{"formula": "SnV3O9", "sg": "Cc", "xc": "r2SCAN+U", "incompressibility [GPa]": 40}
{"formula": "monoclinic Li4B2O5", "sg": "C2/c", "xc": "r2SCAN+rVV10", "incompressibility [GPa]": 76}
{"formula": "orthorhombic ZrNiSb", "sg": "Pnma", "xc": "r²SCAN", "incompressibility [GPa]": 145}
{"formula": "tetragonal TaMn2Pt9", "sg": "P4/mmm", "xc": "r²SCAN", "incompressibility [GPa]": 235}
{"formula": "thallium indium disulfide-III", "xc": "r²SCAN", "incompressibility [GPa]": 53}
{"formula": "AgHg2GaS4", "sg": "I-42m", "xc": "r²SCAN", "incompressibility [GPa]": 63}
{"formula": "trigonal TiWP2", "sg": "P-3m1", "xc": "r²SCAN", "incompressibility [GPa]": 189}
{"formula": "Na3OCl", "sg": "Pm-3m", "xc": "r²SCAN", "incompressibility [GPa]": 37}
{"formula": "Rh2MnAl", "sg": "Fm-3m", "xc": "r²SCAN", "incompressibility [GPa]": 198}
{"formula": "Ti3V", "sg": "Fm-3m", "xc": "r²SCAN", "incompressibility [GPa]": 114}
{"formula": "rhombohedral ZnAlAsS", "sg": "R3m", "xc": "r²SCAN", "incompressibility [GPa]": 74}
{"formula": "monoclinic indium metaphosphate", "sg": "Cc", "xc": "r2SCAN+rVV10", "incompressibility [GPa]": 52}
{"formula": "tetragonal CdNi2O4", "sg": "I41/amd", "xc": "r2SCAN+U", "incompressibility [GPa]": 153}
{"formula": "cubic Co3Sn7", "sg": "Im-3m", "xc": "r²SCAN", "incompressibility [GPa]": 104}
{"formula": "monoclinic MnPdO4", "sg": "P2/m", "xc": "r2SCAN+U", "incompressibility [GPa]": 220}
{"formula": "gurimite (barium orthovanadate)", "xc": "r2SCAN+rVV10", "incompressibility [GPa]": 84}